DFT results

Q: What does HSE06-D3(BJ)//r2SCAN+rVV10 give for the reaction [C2H5O]* + MoOCl4 → Cl* + [C2H5O]MoOCl3 at a full inhibitor layer of ethanol (bound by EtOH + OH* → C2H5O* + H2O; 3.4 per nm²), less one molecule per cell, on amorphous SiO2 with 4.1 OH per nm² (1.45 nm² cell) (remark: not checked against measurements; one patch of a glass that a learned potential made; the slab has a lower form)?
A: The transition-state energy (relative to the separated reactants) is 0.38 eV, the activation barrier (from the adsorbed state) is 1.43 eV, the reaction energy (from the separated reactants to the adsorbed products) is -0.54 eV and the reaction energy (from the separated reactants to the separated products) is 0.09 eV.

Task: estimate the r2SCAN+rVV10 result for the reaction Mo(cht)(CO)3 → Mo(cht)(CO)2* + CO* (Mo(cht)(CO)3 = tricarbonyl(cycloheptatriene)molybdenum) at a full inhibitor layer of butanethiol (bound by BuSH → C4H9S* + ½ H2; 5.6 per nm²) on bare TiN(100) slab (cell footprint 1.78 nm²) (remark: not checked against measurements; from a constrained structure, not a true saddle; its electronic state is in doubt; the reference layer relaxed to a lower form).
Answer: transition-state energy (relative to the separated reactants) 6.53 eV, activation barrier (from the adsorbed state) 6.98 eV and shift of the transition-state energy by the inhibitor (inhibited less uninhibited surface, each at its best site) 7.59 eV

Task: estimate the DD-PBE0 result for a peroxide-type STH defect (q = +2) in a-InGaZnO4 (localized within a few Å of an O site at the valence band maximum, originally coordinated by one Ga (1.79 Å) and two Zn (1.90, 2.05 Å)) (remark: a learned potential made the glass; not checked against measurements, and a related check on crystals missed; one site in one model).
Answer: transition level below conduction band (+2/0) 2.01 eV and transition level above valence band (+2/0) 1.32 eV

Q: What does r2SCAN+rVV10 give for B-doped wurtzite AlN (16.7% of cations replaced), dopants in full columns along [0001] (variable-cell relaxation to zero stress, Al40B8N48 supercell)?
A: The density is 3.337 g/cm³, the effective polar phonon frequency (perpendicular to c) is 679 cm-1 and the effective polar phonon frequency (along c) is 634 cm-1.